Calculations on Ta2Mn in I4/mmm with mBEEF yield an atomic volume of 15.1 Å³/atom.
With HSE06+D3(BJ), we obtain for SO3 in P21/c (+3% biaxial strain in the (010) plane, other dimensions held) a frequency of the lowest Γ-point optical mode (negative values denote imaginary frequencies) of 33.39 cm⁻¹.
With PBEsol, we obtain for Al₃GaN₃P in Cm (remark: without LO-TO splitting) a top zone-centre optical mode of 638 cm⁻¹.
With MACE-MPA-0+D3(BJ) (machine-learned potential), we obtain for Ba₂KSbO in P4/mmm an arithmetic mean of the Voigt and Reuss shear moduli of 26.26 GPa, a Hill-averaged Young's modulus of 65.89 GPa, a C11 of 81.34 GPa, a C12 of 29.17 GPa, a C13 of 23.50 GPa and a C33 of 87.94 GPa.
Calculations on AuSr₂As in R3̄m with r2SCAN yield an a-axis lattice constant of 4.631 Å, a lattice parameter c of 21.02 Å, a mass per unit volume of 5.706 g/cc and a mean nearest-neighbor separation of 3.147 Å.
With PET-OMat-S (machine-learned potential), we obtain for Ir₃Ru₃W₂ in P6̄m2 a C44 of 163.0 GPa, a Hill-averaged Poisson ratio of 0.260, a speed of sound (longitudinal, polycrystalline) of 5.558 km s⁻¹, a speed of sound (shear waves, polycrystal) of 3.164 km s⁻¹ and an elastic-constant Debye temperature TD of 429.5 K.
With r2SCAN, we obtain for Ru₃Mo in Pmmn a mass per unit volume of 11.85 g/cc, a mean nearest-neighbor separation of 2.673 Å, an a-axis lattice constant of 4.324 Å, a b lattice parameter of 5.465 Å, a lattice parameter c of 4.734 Å and a smallest separation between any ruthenium atom and another atom of 2.672 Å.
With PBEsol, we obtain for zinc-blende CdSe a ΔEf of -0.56 eV per atom. As measured, CdSe (hexagonal, P63mc) has a formation enthalpy of -144.8 kJ/mol (298 K).
Calculations on BaBiS3 in Imma with PBEsol (remark: without LO-TO splitting) yield a top zone-centre optical mode of 273 cm⁻¹.
Calculations on AuCsF₆ in R3̄ (under biaxial strain of -3% in the (101̄0) plane, other dimensions fixed) with HSE06 yield a theoretical energy band gap of 4.48 eV.
With PBEsol, we obtain for Ge₃C in P4̄m2 (remark: without LO-TO splitting) a top zone-centre optical mode of 552 cm⁻¹.
With WC, we obtain for ZnAuSrSi₂ in I4̄m2 a ΔEf of -0.48 eV per atom.
With LDA, we obtain for SnPtMg₂ in P4/mmm (remark: doubtful) an average electron speed at the Fermi level of 7.884 10⁵ m/s.
Calculations on RhNaS₂ in P3̄m1 with HSE06 yield a theoretical smallest direct gap of 2.295 eV.
Calculations on Hf2Zr2CN3 in P-3m1 with SevenNet-0 (machine-learned potential) (remark: without LO-TO splitting) yield a top zone-centre optical mode of 601 cm⁻¹.
Calculations on ScGe2InSeS4 in Cm with PBEsol yield an average distance from the In site to its 6 nearest neighbors of 2.681 Å.
With PET-MAD-S 1.6 (machine-learned potential), we obtain for Sc2Te in P63/mmc a frequency of the lowest Γ-point optical mode (negative values denote imaginary frequencies) of 55.47 cm⁻¹.
With r2SCAN+D3(BJ), we obtain for CdBaF₄ in Cmcm an electron band mass of 0.55 m0.
Calculations on chalcopyrite ZnGeAs₂ in I4̄2d with HSE06 yield a ΔEf of -0.24 eV per atom. As measured, it has a formation enthalpy of -73.2 kJ/mol, or -0.19 eV/atom.
With LDA, we obtain for RbCsSe in F4̄3m (remark: doubtful) a directional harmonic mean hole mass ⟨1/mh*⟩⁻¹ of 2.110 m0.
With PET-OMat-S (machine-learned potential), we obtain for YSH in P6₃/mmc a ΔEf of -1.56 eV per atom.
With HISS, we obtain for Ru₆WNbSi₄ in I4/mmm (4 GPa) an electronic density of states near the Fermi level (within about 0.4 eV) of 0.317 states/eV per atom.
Calculations on Al₂Mo in Cmmm with WC yield an electronic density of states near the Fermi level (within about 0.2 eV) of 0.702 states/eV per atom.
Calculations on Cd2Zn5S4Se3 in R3m with r2SCAN yield an atomic volume of 22.5 Å³/atom.